Simulation summary

With harmonic transition-state theory on rev-vdW-DF2, we obtain for the elementary step cyclo[C(CH2CH3)(O)CHCHCHCHCH]* + O* -> cyclo[C(CH2CH3)(O)CCHCHCHCH]* + OH* on the Mo(321) surface (remark: this method missed its lab check on barriers) a log10 of the forward rate constant in s⁻¹ at 200 °C, per site at unit coverages of -2.3, a log10 of the forward rate constant in s⁻¹ at 300 °C, per site at unit coverages of 0.4, a log10 of the forward rate constant in s⁻¹ at 400 °C, per site at unit coverages of 2.2 and a lg(k_rev/s⁻¹) at 300 °C, site-normalised, unit coverages of 4.6.
With harmonic transition-state theory on RPBE//rev-vdW-DF2, we obtain for the reaction WO(OH)Cl2* + H* → WOCl2* + H2O* on Si-terminated tetragonal WSi2(112) (remark: the surface itself rearranges; the saddle is only one stage's, and another may be higher; DFT didn't follow the whole path) a log10 of the forward rate constant in s⁻¹ at 200 °C, per site at unit coverages of -3.3, a log10 of the forward rate constant in s⁻¹ at 300 °C, per site at unit coverages of 0.0 and a log10 of the forward rate constant in s⁻¹ at 400 °C, per site at unit coverages of 2.4.
Calculations on N(CH3)2 transfer from adsorbed Al(N(CH3)2)3 to the Al/Ni-terminated NiAl(110) surface to leave adsorbed Al(N(CH3)2)2 with harmonic transition-state theory on r2SCAN+rVV10//rev-vdW-DF2 (remark: the same calculation in rev-vdW-DF2 missed its lab check on barriers) yield a base-10 logarithm of the forward reaction rate constant in s⁻¹ at 200 °C of 5.5, a base-10 logarithm of the forward reaction rate constant in s⁻¹ at 300 °C of 6.8, a base-10 logarithm of the forward reaction rate constant in s⁻¹ at 400 °C of 7.8, a lg(k_rev/s⁻¹) at 300 °C, site-normalised, unit coverages of 9.6 and a log10 γ at 300 °C, γ = reaction probability per gas-surface collision of 0.0.
Calculations on SiIN(C(CH3)(NCH(CH3)2))(CH(CH3)2)* → iPr-amd* + SiI* on the Si-terminated NiSi2(111) surface (iPr-amd: N,N'-diisopropylacetamidinate) with harmonic transition-state theory on rev-vdW-DF2 (remark: this method missed its lab check on barriers; the surface itself rearranges; a lower path, on which other bonds change too, may exist) yield a base-10 logarithm of the forward reaction rate constant in s⁻¹ at 200 °C of 3.0, a base-10 logarithm of the forward reaction rate constant in s⁻¹ at 300 °C of 4.8, a base-10 logarithm of the forward reaction rate constant in s⁻¹ at 400 °C of 6.1 and a lg(k_rev/s⁻¹) at 300 °C, site-normalised, unit coverages of 2.9.
Calculations on scission of surface-bound Zn(C2H5)2F into surface-bound Zn(C2H5)F and C2H5 on Ru(0001) with harmonic transition-state theory on optB88-vdW//rev-vdW-DF2 (remark: the same calculation in rev-vdW-DF2 missed its lab check on barriers) yield a base-10 logarithm of the forward reaction rate constant in s⁻¹ at 200 °C of 12.5, a base-10 logarithm of the forward reaction rate constant in s⁻¹ at 300 °C of 12.6, a base-10 logarithm of the forward reaction rate constant in s⁻¹ at 400 °C of 12.6 and a lg(k_rev/s⁻¹) at 300 °C, site-normalised, unit coverages of 7.0.
With harmonic transition-state theory on RPBE//rev-vdW-DF2, we obtain for the reaction H2* + Cl* → HCl* + H* on Al-terminated γ-TiAl(110) (remark: a lower path, on which other bonds change too, may exist) a log10 of the forward rate constant in s⁻¹ at 200 °C, per site at unit coverages of -4.9, a log10 of the forward rate constant in s⁻¹ at 300 °C, per site at unit coverages of -2.2, a log10 of the forward rate constant in s⁻¹ at 400 °C, per site at unit coverages of -0.3 and a lg(k_rev/s⁻¹) at 300 °C, site-normalised, unit coverages of 5.1.
Calculations on the reaction Pt(cyclo[CCHCHCHCH])(CH3)3* → Pt(CH3)3* + cyclo[CCHCHCHCH]* on Si-terminated PtSi(011) (axes b < a < c) with harmonic transition-state theory on r2SCAN+rVV10//rev-vdW-DF2 (remark: the same calculation in rev-vdW-DF2 missed its lab check on barriers) yield a base-10 logarithm of the forward reaction rate constant in s⁻¹ at 200 °C of 4.3, a base-10 logarithm of the forward reaction rate constant in s⁻¹ at 300 °C of 6.0, a base-10 logarithm of the forward reaction rate constant in s⁻¹ at 400 °C of 7.1 and a lg(k_rev/s⁻¹) at 300 °C, site-normalised, unit coverages of -0.4.
With harmonic transition-state theory on optB88-vdW//rev-vdW-DF2, we obtain for dissociation of adsorbed N2 into 2 N adatoms on the Al-terminated Al3Ta(110) surface (remark: the same calculation in rev-vdW-DF2 missed its lab check on barriers) a base-10 logarithm of the forward reaction rate constant in s⁻¹ at 200 °C of 11.9, a base-10 logarithm of the forward reaction rate constant in s⁻¹ at 300 °C of 12.1, a base-10 logarithm of the forward reaction rate constant in s⁻¹ at 400 °C of 12.3, a lg(k_rev/s⁻¹) at 300 °C, site-normalised, unit coverages of -3.0 and a log10 γ at 300 °C, γ = reaction probability per gas-surface collision of -3.6.
Calculations on the surface reaction H2O* + I* ⟶ HI* + OH* on the Ni/Si-terminated NiSi(111) slab with harmonic transition-state theory on RPBE//rev-vdW-DF2 yield a log10 of the forward rate constant in s⁻¹ at 200 °C, per site at unit coverages of 6.8, a log10 of the forward rate constant in s⁻¹ at 300 °C, per site at unit coverages of 7.8, a log10 of the forward rate constant in s⁻¹ at 400 °C, per site at unit coverages of 8.4 and a lg(k_rev/s⁻¹) at 300 °C, site-normalised, unit coverages of 10.0.
Calculations on scission of surface-bound CH2CNCH2 into surface-bound CH2N and CH2C on the Al termination of θ-CuAl2(001) with harmonic transition-state theory on RPBE//rev-vdW-DF2 (remark: the surface itself rearranges; the barrier may be too low, as DFT didn't follow the whole path) yield a base-10 logarithm of the forward reaction rate constant in s⁻¹ at 200 °C of 3.2, a base-10 logarithm of the forward reaction rate constant in s⁻¹ at 300 °C of 5.2 and a base-10 logarithm of the forward reaction rate constant in s⁻¹ at 400 °C of 6.7.
With harmonic transition-state theory on RPBE//rev-vdW-DF2, we obtain for the reaction CH3N(CH2)NH2* → CH2N(CH2)NH2* + H* on Ir(111) a base-10 logarithm of the forward reaction rate constant in s⁻¹ at 200 °C of 6.1, a base-10 logarithm of the forward reaction rate constant in s⁻¹ at 300 °C of 7.4, a base-10 logarithm of the forward reaction rate constant in s⁻¹ at 400 °C of 8.3 and a lg(k_rev/s⁻¹) at 300 °C, site-normalised, unit coverages of 5.0.
Calculations on cyclo[CCH2CH2CHCHCHCH2CH]_ads → cyclo[CCCH2CH2CHCHCHCH2]_ads + H_ads at the rhodium (211) surface with harmonic transition-state theory on r2SCAN+rVV10//rev-vdW-DF2 (remark: the same calculation in rev-vdW-DF2 missed its lab check on barriers; the slab's lower magnetic state isn't used) yield a base-10 logarithm of the forward reaction rate constant in s⁻¹ at 200 °C of 11.1, a base-10 logarithm of the forward reaction rate constant in s⁻¹ at 300 °C of 11.4, a base-10 logarithm of the forward reaction rate constant in s⁻¹ at 400 °C of 11.7 and a lg(k_rev/s⁻¹) at 300 °C, site-normalised, unit coverages of 3.5.
With harmonic transition-state theory on optB88-vdW//rev-vdW-DF2, we obtain for scission of surface-bound CH3NH2 into surface-bound CH3 and NH2 on Ni(111) (remark: the same calculation in rev-vdW-DF2 missed its lab check on barriers) a base-10 logarithm of the forward reaction rate constant in s⁻¹ at 200 °C of -5.5, a base-10 logarithm of the forward reaction rate constant in s⁻¹ at 300 °C of -2.2, a base-10 logarithm of the forward reaction rate constant in s⁻¹ at 400 °C of 0.1, a lg(k_rev/s⁻¹) at 300 °C, site-normalised, unit coverages of -2.6 and a log10 γ at 300 °C, γ = reaction probability per gas-surface collision of -9.1.
Calculations on splitting of CCHCC* into CHC* + C2* on the mixed aluminum/iridium-terminated IrAl(110) surface with harmonic transition-state theory on r2SCAN+rVV10//rev-vdW-DF2 (remark: the same calculation in rev-vdW-DF2 missed its lab check on barriers) yield a base-10 logarithm of the forward reaction rate constant in s⁻¹ at 200 °C of 1.3, a base-10 logarithm of the forward reaction rate constant in s⁻¹ at 300 °C of 3.2, a base-10 logarithm of the forward reaction rate constant in s⁻¹ at 400 °C of 4.6 and a lg(k_rev/s⁻¹) at 300 °C, site-normalised, unit coverages of 0.2.
Calculations on SiBrI* → SiI* + Br* on the Si-terminated C54-TiSi2(111) surface with harmonic transition-state theory on optB88-vdW//rev-vdW-DF2 (remark: the same calculation in rev-vdW-DF2 missed its lab check on barriers; the saddle has no imaginary mode on a rigid slab) yield a base-10 logarithm of the forward reaction rate constant in s⁻¹ at 200 °C of 7.5, a base-10 logarithm of the forward reaction rate constant in s⁻¹ at 300 °C of 8.4, a base-10 logarithm of the forward reaction rate constant in s⁻¹ at 400 °C of 9.0 and a lg(k_rev/s⁻¹) at 300 °C, site-normalised, unit coverages of 9.0.
Calculations on the reaction CH3C(CH2)CH3* → CH3C(CH2)CH2* + H* on Si-terminated tetragonal MoSi2(112) with harmonic transition-state theory on optB88-vdW//rev-vdW-DF2 (remark: the same calculation in rev-vdW-DF2 missed its lab check on barriers) yield a base-10 logarithm of the forward reaction rate constant in s⁻¹ at 200 °C of 7.6, a base-10 logarithm of the forward reaction rate constant in s⁻¹ at 300 °C of 8.7, a base-10 logarithm of the forward reaction rate constant in s⁻¹ at 400 °C of 9.5, a lg(k_rev/s⁻¹) at 300 °C, site-normalised, unit coverages of 6.2 and a log10 γ at 300 °C, γ = reaction probability per gas-surface collision of -0.1.
With harmonic transition-state theory on r2SCAN+rVV10//rev-vdW-DF2, we obtain for W(C2H4)Br* → W(C2H4)* + Br* on W(110) (remark: the same calculation in rev-vdW-DF2 missed its lab check on barriers) a base-10 logarithm of the forward reaction rate constant in s⁻¹ at 200 °C of 6.9, a base-10 logarithm of the forward reaction rate constant in s⁻¹ at 300 °C of 7.8, a base-10 logarithm of the forward reaction rate constant in s⁻¹ at 400 °C of 8.5 and a lg(k_rev/s⁻¹) at 300 °C, site-normalised, unit coverages of 10.4.
With harmonic transition-state theory on optB88-vdW//rev-vdW-DF2, we obtain for I elimination from adsorbed cyclo[CH(SiI)CHCHCHCH] to adsorbed cyclo[CH(Si)CHCHCHCH] plus adsorbed I on the Si-terminated NbSi2(10-12) surface (remark: the same calculation in rev-vdW-DF2 missed its lab check on barriers) a base-10 logarithm of the forward reaction rate constant in s⁻¹ at 200 °C of 10.6, a base-10 logarithm of the forward reaction rate constant in s⁻¹ at 300 °C of 11.3, a base-10 logarithm of the forward reaction rate constant in s⁻¹ at 400 °C of 11.9 and a lg(k_rev/s⁻¹) at 300 °C, site-normalised, unit coverages of 4.9.
Calculations on TaH* + * → Ta* + H* on Si-terminated TaSi2(10-12), with * a surface site with harmonic transition-state theory on optB88-vdW//rev-vdW-DF2 (remark: the same calculation in rev-vdW-DF2 missed its lab check on barriers; the surface itself rearranges) yield a base-10 logarithm of the forward reaction rate constant in s⁻¹ at 200 °C of 7.5, a base-10 logarithm of the forward reaction rate constant in s⁻¹ at 300 °C of 8.5 and a base-10 logarithm of the forward reaction rate constant in s⁻¹ at 400 °C of 9.2.
Calculations on *Ta(NH3)F2 → *Ta(NH2)(HF)F on ε-TaN(10-11) (N-terminated) with harmonic transition-state theory on optB88-vdW//rev-vdW-DF2 (remark: the same calculation in rev-vdW-DF2 missed its lab check on barriers; only an estimate, as no saddle converged; further bonds break past the saddle) yield a base-10 logarithm of the forward reaction rate constant in s⁻¹ at 200 °C of -9.8, a base-10 logarithm of the forward reaction rate constant in s⁻¹ at 300 °C of -5.8, a base-10 logarithm of the forward reaction rate constant in s⁻¹ at 400 °C of -3.0 and a log₁₀ of the backward rate constant k_b (s⁻¹) at 300 °C of 3.9.
Calculations on SiH3Cl* ⟶ SiH3* + Cl* at the Si-terminated (011) facet of RhSi (MnP structure type, lattice constants b < a < c) with harmonic transition-state theory on r2SCAN+rVV10//rev-vdW-DF2 (remark: the same calculation in rev-vdW-DF2 missed its lab check on barriers; the saddle is mainly another motion than the bond's breaking) yield a base-10 logarithm of the forward reaction rate constant in s⁻¹ at 200 °C of 12.1, a base-10 logarithm of the forward reaction rate constant in s⁻¹ at 300 °C of 12.1, a base-10 logarithm of the forward reaction rate constant in s⁻¹ at 400 °C of 12.1, a lg(k_rev/s⁻¹) at 300 °C, site-normalised, unit coverages of 1.6 and a log10 γ at 300 °C, γ = reaction probability per gas-surface collision of 0.0.
Calculations on Al* + RuCl4* → AlCl* + RuCl3* on Al-terminated RuAl(100) with harmonic transition-state theory on RPBE//rev-vdW-DF2 (remark: the saddle is only one stage's, and another may be higher; DFT didn't follow the whole path) yield a log10 of the forward rate constant in s⁻¹ at 200 °C, per site at unit coverages of 6.2, a log10 of the forward rate constant in s⁻¹ at 300 °C, per site at unit coverages of 7.3 and a log10 of the forward rate constant in s⁻¹ at 400 °C, per site at unit coverages of 8.1.
With harmonic transition-state theory on r2SCAN+rVV10//rev-vdW-DF2, we obtain for the reaction TiNBr* + H* → TiN* + HBr* on N/Ti-terminated TiN(100) (remark: the same calculation in rev-vdW-DF2 missed its lab check on barriers; freeing the products takes more than this barrier; only an estimate, as no saddle converged; a reactant or product has no intact minimum) a log10 of the forward rate constant in s⁻¹ at 200 °C, per site at unit coverages of -13.6, a log10 of the forward rate constant in s⁻¹ at 300 °C, per site at unit coverages of -9.0 and a log10 of the forward rate constant in s⁻¹ at 400 °C, per site at unit coverages of -5.8.
Calculations on the surface reaction SiH3OC(CH3)(CHC(CH3)(O))_ads → acac_ads + SiH3_ads on Co(0001) (acac: acetylacetonate) with harmonic transition-state theory on r2SCAN+rVV10//rev-vdW-DF2 (remark: the same calculation in rev-vdW-DF2 missed its lab check on barriers; a lower, chelated state may have been missed; the path may rise further; it probably has a faster way to split; only an estimate, as no saddle converged; further bonds break past the saddle) yield a base-10 logarithm of the forward reaction rate constant in s⁻¹ at 200 °C of 9.6, a base-10 logarithm of the forward reaction rate constant in s⁻¹ at 300 °C of 10.1 and a base-10 logarithm of the forward reaction rate constant in s⁻¹ at 400 °C of 10.4.
Calculations on splitting of CCHCHCHCCC* into CCHCHCHC* + C2* on the mixed aluminum/cobalt-terminated CoAl(110) surface with harmonic transition-state theory on r2SCAN+rVV10//rev-vdW-DF2 (remark: the same calculation in rev-vdW-DF2 missed its lab check on barriers; the slab's lower magnetic state isn't used) yield a base-10 logarithm of the forward reaction rate constant in s⁻¹ at 200 °C of 10.3, a base-10 logarithm of the forward reaction rate constant in s⁻¹ at 300 °C of 10.8 and a base-10 logarithm of the forward reaction rate constant in s⁻¹ at 400 °C of 11.1.
With harmonic transition-state theory on RPBE//rev-vdW-DF2, we obtain for dissociation of adsorbed cyclo[CH(CH3)CH2CH2CH2CH2] into cyclo[C(CH3)CH2CH2CH2CH2]* and H* on Al/Sc-terminated Al3Sc(111) (remark: the reactant is unbound in this method, so this means little) a base-10 logarithm of the forward reaction rate constant in s⁻¹ at 200 °C of -2.9, a base-10 logarithm of the forward reaction rate constant in s⁻¹ at 300 °C of -0.3 and a base-10 logarithm of the forward reaction rate constant in s⁻¹ at 400 °C of 1.5.
With harmonic transition-state theory on r2SCAN+rVV10//rev-vdW-DF2, we obtain for the reaction Al(Me-amd)(CH3)2* → Al(Me-amd)(CH3)* + CH3* on Al/Rh-terminated RhAl(110) (Me-amd: N,N'-dimethylacetamidinate) (remark: the same calculation in rev-vdW-DF2 missed its lab check on barriers) a base-10 logarithm of the forward reaction rate constant in s⁻¹ at 200 °C of 11.5, a base-10 logarithm of the forward reaction rate constant in s⁻¹ at 300 °C of 11.7, a base-10 logarithm of the forward reaction rate constant in s⁻¹ at 400 °C of 11.8, a lg(k_rev/s⁻¹) at 300 °C, site-normalised, unit coverages of 6.7 and a log10 γ at 300 °C, γ = reaction probability per gas-surface collision of 0.0.
Calculations on the reaction SiH2Cl2* → SiHCl2* + H* on Si-terminated CoSi2(111) precovered with 16.1 Si per nm² (1.12 nm² cell) with harmonic transition-state theory on optB88-vdW//rev-vdW-DF2 (remark: the same calculation in rev-vdW-DF2 missed its lab check on clean surfaces' barriers) yield a base-10 logarithm of the forward reaction rate constant in s⁻¹ at 200 °C of 5.8, a base-10 logarithm of the forward reaction rate constant in s⁻¹ at 300 °C of 6.9, a base-10 logarithm of the forward reaction rate constant in s⁻¹ at 400 °C of 7.7, a lg(k_rev/s⁻¹) at 300 °C, site-normalised, unit coverages of 0.5 and a log10 γ at 300 °C, γ = reaction probability per gas-surface collision of -5.4.
With harmonic transition-state theory on r2SCAN+rVV10//rev-vdW-DF2, we obtain for the reaction SiHCl2* → SiCl2* + H* on Si-terminated Mo3Si(110) (remark: the same calculation in rev-vdW-DF2 missed its lab check on barriers) a base-10 logarithm of the forward reaction rate constant in s⁻¹ at 200 °C of 9.6, a base-10 logarithm of the forward reaction rate constant in s⁻¹ at 300 °C of 10.2, a base-10 logarithm of the forward reaction rate constant in s⁻¹ at 400 °C of 10.7 and a lg(k_rev/s⁻¹) at 300 °C, site-normalised, unit coverages of 11.8.